{"compound": "Al3GaN2P2", "space_group": "#156", "system": "under biaxial strain of +0.75% in the (11-20) plane", "method": "DFT (LDA)", "calculated band gap [eV]": 0.00}
{"compound": "O3ScV", "space_group": "#62", "system": "ε_[010] = +0.5%, uniaxial", "method": "DFT-HSE06", "calculated band gap [eV]": 2.41}
{"compound": "Be8HfNb3", "space_group": "#69", "method": "r²SCAN-L", "calculated band gap [eV]": 0.00}
{"compound": "C22H4F8O2", "space_group": "#2", "system": "at 6 GPa", "method": "HISS", "calculated band gap [eV]": 2.19}
{"compound": "cubic perovskite CdF3Rb", "method": "MS-B86bl", "calculated band gap [eV]": 3.55}
{"compound": "BaLaNiO6Sb", "space_group": "#8", "system": "at 8 GPa", "method": "PBEsol+U", "calculated band gap [eV]": 2.92}
{"compound": "GeTiO3", "space_group": "P4mm", "system": "at 4 GPa", "method": "SCAN", "calculated band gap [eV]": 1.94}
{"compound": "coesite (O2Si)", "system": "ε_[001] = -2.4%, uniaxial", "method": "DD-RSH-CAM", "remark": "doubtful: a label or description may not fit the structure that was computed", "calculated band gap [eV]": 10.47, "lab value": "unstrained O2Si (phase not stated): band gap 9.0 eV (indirect)"}